First-principles data

| crystal | space group | case | method | result | measured |
|---|---|---|---|---|---|
| Ti3Ta4W12Ru4Os4Sn3 | Amm2 | - | Meep, on r²SCAN | wire grid's extinction ratio at 248 nm 36.7 dB; wire grid's transmittance at 248 nm 46 % | - |
| ScW2C3 | P63/mmc | (0001) face | DFT-PBEsol | work function 2.9 eV | - |
| Ac4Mg3Cd5Al8 | P-4m2 | spin-orbit: if heavy | Ziman's formula (on r²SCAN's electron-phonon coupling, with PBEsol's spin-orbit correction) | rise of the phonon-limited resistivity with temperature at 300 K in r2SCAN, with any correction for spin-orbit coupling 0.365 % per K | - |
| CaPt3O6 | C2/m | - | DFT-r2SCAN | bulk modulus 96 GPa | - |
| Na2Li2Zn15 | R-3m | (01-11) surface | DFT-r2SCAN | surface energy 0.9 J/m² | - |
| LiInTe2 | Pmc21 | - | DFT-HSE06 | calculated band gap 1.8 eV | LiInTe2 (tetragonal, I-42d): band gap = 1.5 eV (direct) |
| LuScO3 | P63cm | - | DFT-r2SCAN | lattice thermal conductivity in its best direction at 300 K by the Boltzmann equation in r2SCAN 9.50 W/(m K); rise in the lattice thermal conductivity in r2SCAN at 300 K with one isotope of each element 0.5 % | - |
| BiSbTe | P3m1 | - | HSE06, intrinsic part, bands filled at 300 K | spin Hall conductivity in HSE06 536 ħ/e S/cm; spin Hall conductivity in HSE06 with the spin along its own flow 268 ħ/e S/cm | - |
| Tl2NiMnO6 | R3 | - | r²SCAN+U | electrons' distance to the next band at their edge 1.59 eV; holes' least distance to the next band, among the states near their edge 0.00 eV; hole mass in the lightest direction 1.54 mₑ; hole mass in the heaviest direction 1.62 mₑ; distance from the holes' edge to the other spin's 0.42 eV; holes' distance to the next band at their edge 0.32 eV | - |
| HgCd3Se4 | P-4m2 | temperature: 300 | Boltzmann equation in r²SCAN+rVV10 | mean lattice thermal conductivity at 300 K by the Boltzmann equation in r2SCAN 0.86 W/(m K); lattice thermal conductivity in its worst direction at 300 K by the Boltzmann equation in r2SCAN 0.63 W/(m K); ratio of the best direction's lattice thermal conductivity to the worst's at 300 K by the Boltzmann equation in r2SCAN 1.54; mean width of the phonons, as a share of their frequency, in r2SCAN with dispersion forces at 300 K 5.0 %; share of the lattice thermal conductivity that is tunnelling between modes at 300 K by the Boltzmann equation in r2SCAN 11.93 % | - |
| HoPdGa | Pnma | (201) face | DFT-r2SCAN | surface energy 1.4 J/m² | - |
| Ir2Te5 | Pnnm | - | r²SCAN+rVV10 | shear modulus 43 GPa; Young's modulus 111 GPa | - |